Simulation summary

r2SCAN+rVV10 gives initially bare ZrN(100), after adsorbing 19.1 Cl per nm² (0.84 nm² cell) (remark: a rebuilt layer, which a real surface needn't reach; its electronic state is in doubt; the slab may be too thin) a ⟨Q_Bader⟩ for added Cl bound to 4 Zr, the highest of which is more than 0.6 Å above it of -0.77 e and an average d(Cl–Zr) (added Cl bound to 4 Zr, one or more of which sit over 0.6 Å above it) of 2.851 angstrom.
r2SCAN+rVV10 predicts that initially bare GaN(10-10), after replacing 2 N by 3 O at 2.0 places per nm² (0.99 nm² cell) has a Q_Bader (mean) of added O bound to 3 Ga of -1.33 e and a ⟨d(O–Ga)⟩ for added O bonded to 3 Ga of 1.896 angstrom.
r2SCAN+rVV10 gives initially unpassivated InP(110) with iodine adsorbed to an areal density of 2.7 atoms/nm² (1.47 nm² cell) (remark: a rebuilt layer, which a real surface needn't reach) a Q_Bader (mean) of added I bound to 2 In of -0.43 e and a ⟨d(I–In)⟩ for added I bonded to 2 In of 2.887 angstrom.
r2SCAN+rVV10 predicts that Br-covered Nb(110) at a coverage of 4.3 Br atoms/nm², starting from the clean surface (0.92 nm² cell) has a Q_Bader (mean) of added Br bound to 3 Nb of -0.66 e and a ⟨d(Br–Nb)⟩ for added Br bonded to 3 Nb of 2.729 angstrom.
r2SCAN+rVV10 predicts that initially bare W(100), after adsorbing 2.5 F per nm² (0.80 nm² cell) (remark: r2SCAN+rVV10's magnetism here may be an artefact) has a Q_Bader (mean) of added F bound to 1 W of -0.68 e and a ⟨d(F–W)⟩ for added F bonded to 1 W of 1.884 angstrom.
r2SCAN+rVV10 predicts that Ge(111), with one H on each top Ge atom, after adsorbing 0.8 O per nm² (1.25 nm² cell) has a mean q_Bader(O) for added O bonded to 1 Ge and 1 H of -1.19 e, a mean Ge–O bond length for added O bonded to 1 Ge and 1 H of 1.804 angstrom and a mean d(O–H) for added O coordinated to 1 Ge and 1 H of 0.963 angstrom.
r2SCAN+rVV10 predicts that F-covered Au(111) at a coverage of 3.4 F atoms/nm², starting from the clean surface (0.87 nm² cell) has an average net charge from Bader analysis per added F atom in the fcc hollow position, coordinated by 3 Au of -0.64 e and a mean bond length d_F–Au of an fcc-site F adatom bonded to 3 Au of 2.342 angstrom.
r2SCAN+rVV10 gives the (11-20) face of 4H-SiC, initially bare, after uptake of 22.4 H per square nanometre (1.07 nm² cell) (remark: a rebuilt layer, which a real surface needn't reach) a Q_Bader (mean) of added H bound to 1 C of 0.02 e and a ⟨d(H–C)⟩ for added H bonded to 1 C of 1.091 angstrom.
r2SCAN+rVV10 gives initially bare NbN(100), after adsorbing 7.7 H per nm² (0.78 nm² cell) (remark: a rebuilt layer, which a real surface needn't reach) a Q_Bader (mean) of added H bound to 1 N of 0.40 e and a ⟨d(H–N)⟩ for added H bonded to 1 N of 1.020 angstrom.